First-principles data

## tetragonal SnZrBa₂N₄ (I-4, #82)
PET-OMAD-S (machine-learned potential) results
shear modulus (VRH average): 21.74 GPa
Hill-averaged Young's modulus: 59.52 GPa
second-order elastic constant C11: 171.3 GPa
second-order elastic constant C12: 63.96 GPa
second-order elastic constant C13: 72.08 GPa
second-order elastic constant C33: 62.57 GPa

## trigonal SnW₃S₆Se₂ (P3m1, #156)
LDA results
electronic DOS in a window of about ±0.4 eV centered on the Fermi energy: 0.092 states/eV per atom

## Ba3CoO6 (C2/m), on the lattice of Ba3IrO6
HSE06 results
maximum local spin moment: 1.770 μB

## cubic RhIrHfMg (F-43m, #216)
r²SCAN results
lowest Γ-point phonon frequency excluding acoustic modes (imaginary reported as negative): 156.4 cm⁻¹
e-ph coupling constant: 0.044
electron mean free path at 300 K: 59.90 nm

## L10 GaTi (P4/mmm, #123)
HSE06 results
electronic DOS in a window of about ±0.2 eV centered on the Fermi energy: 0.463 states/eV per atom
mean Fermi velocity ⟨vF⟩: 6.096 10⁵ m/s

## Hf2Zr2CN (Cmmm)
PBEsol results
longitudinal wave velocity of the polycrystalline aggregate: 5.733 km s⁻¹
vt (polycrystal): 3.238 km s⁻¹
Debye temperature (elastic): 426.9 K

## Mg5SSe4 (I4/mmm)
PBEsol results
remark: doubtful
electron effective mass m*: 0.30 m_e

## rhombohedral Sn₂Ge₂SeTe₃ (R3m, #160)
r²SCAN+rVV10 results
theoretical Eg^dir: 0.520 eV

## ZrS2 (P63mc), -4.5% biaxial strain in the (0001) plane
RS-DDH results
theoretical band-gap energy: 1.07 eV
measured: ZrS2 (P-3m1): band gap = 1.68 eV (n-type)

## hexagonal Hg₃S₂Te (P6₃mc, #186)
Stillinger-Weber (force field) results
remark: without LO-TO splitting
highest-frequency Γ mode without LO–TO splitting: 338 cm⁻¹

## IrAsS (Pca21)
PET-OMAD-S (machine-learned potential) results
shear modulus (VRH average): 97.73 GPa
Hill-averaged Young's modulus: 245.5 GPa
polycrystalline Poisson's ratio ν (Hill average): 0.256
longitudinal wave velocity of the polycrystalline aggregate: 5.381 km s⁻¹
vt (polycrystal): 3.082 km s⁻¹
Debye temperature (elastic): 403.8 K

## monoclinic PtHfS₂Se₂ (C2/m, #12)
rVV10 results
shear modulus (VRH average): 16.70 GPa
Hill-averaged Young's modulus: 43.66 GPa
polycrystalline Poisson's ratio ν (Hill average): 0.307

## tetragonal Cs₂SCl₄Br₂ (I4/mmm, #139)
HSE06 results
Debye temperature (elastic): 128.9 K

## tetragonal In₂CuAsTe₂ (I-4m2, #119)
PBEsol results
remark: without LO-TO splitting
highest-frequency Γ mode without LO–TO splitting: 207 cm⁻¹

## tetragonal Sn₂Ir₂Ba (I4/mmm, #139)
HSE06 results
lowest Γ-point phonon frequency excluding acoustic modes (imaginary reported as negative): 83.93 cm⁻¹

## Ag4SrPbO4 (C2)
AM05 results
volume: 17.8 A^3/atom